{"compound": "CaMnAsH", "space_group": "P4/nmm", "system": "5 GPa", "method": "LDA", "density of states within about 0.2 eV of the Fermi level [states/eV per atom]": 0.363, "spin polarisation near the Fermi level [%]": -24.15, "largest spin moment on one atom [μB]": 1.573, "magnetocrystalline anisotropy (positive for an easy axis) [meV/atom]": 0.070, "magnetocrystalline anisotropy per volume (positive for an easy axis) [MJ/m³]": 0.815, "orbital moment of the most magnetic element [μB]": 0.042}
{"compound": "V4ZnC2As", "space_group": "P-6m2", "system": "-1.5% uniaxial strain along [11-20]", "method": "HSE12s", "density of states within about 0.2 eV of the Fermi level [states/eV per atom]": 0.399, "energy relative to the unstrained cell [meV/atom]": 2.756, "uniaxial stress, positive in tension [GPa]": -5.211}
{"compound": "CaCrRh₂", "space_group": "P4/mmm", "system": "12 GPa", "method": "LDA", "density of states within about 0.2 eV of the Fermi level [states/eV per atom]": 1.126, "mean Fermi velocity [10⁵ m/s]": 2.605, "largest spin moment on one atom [μB]": 0.000, "spin polarisation near the Fermi level [%]": 12.14}
{"compound": "Pd₄In₃Sn₂", "space_group": "C2/m", "method": "r²SCAN", "density of states within about 0.2 eV of the Fermi level [states/eV per atom]": 0.337}
{"compound": "WNi₇", "space_group": "I4/mmm", "system": "at the lattice parameters of WPd₇", "method": "GGA-PBEsol", "density of states within about 0.2 eV of the Fermi level [states/eV per atom]": 1.344, "spin polarisation near the Fermi level [%]": -42.20, "largest spin moment on one atom [μB]": 0.649}
{"compound": "AgCuAu₃Sn₃", "space_group": "P3m1", "system": "+1.5% equibiaxial strain in (10-10)", "method": "r²SCAN", "density of states within about 0.2 eV of the Fermi level [states/eV per atom]": 0.361, "mean in-plane stress, positive in tension [GPa]": 1.069}
{"compound": "W₃Si₂", "space_group": "P4/mbm", "system": "-1% equibiaxial strain in (001)", "method": "r2SCAN+SOC", "remark": "doubtful", "density of states within about 0.2 eV of the Fermi level [states/eV per atom]": 0.449}
{"compound": "SiMnSe₄", "space_group": "C2/m", "system": "-0.5% equibiaxial strain in (100)", "method": "rVV10", "density of states within about 0.2 eV of the Fermi level [states/eV per atom]": 0.247, "spin polarisation near the Fermi level [%]": -6.49, "largest spin moment on one atom [μB]": 2.838, "energy relative to the unstrained cell [meV/atom]": 0.400, "mean in-plane stress, positive in tension [GPa]": -0.557}
{"compound": "HfTiNbN₃", "space_group": "P3m1", "method": "GGA-PBEsol", "density of states within about 0.2 eV of the Fermi level [states/eV per atom]": 0.379}
{"compound": "LaPd6Bi", "space_group": "P4/mmm", "method": "r²SCAN", "density of states within about 0.2 eV of the Fermi level [states/eV per atom]": 0.294, "shear modulus (Hill average) [GPa]": 43.39, "Young's modulus (Hill average) [GPa]": 117.1, "elastic constant C11 [GPa]": 180.3, "elastic constant C12 [GPa]": 97.84, "elastic constant C13 [GPa]": 108.5}
{"compound": "FePd2Ni", "space_group": "P2/m", "system": "at 4 GPa", "method": "LDA", "density of states within about 0.2 eV of the Fermi level [states/eV per atom]": 1.019, "mean Fermi velocity [10⁵ m/s]": 2.927, "spin polarisation near the Fermi level [%]": -68.56, "largest spin moment on one atom [μB]": 2.937}
{"compound": "Ti₆Y₂N", "space_group": "P-3m1", "system": "3 GPa", "method": "LDA", "density of states within about 0.2 eV of the Fermi level [states/eV per atom]": 1.169}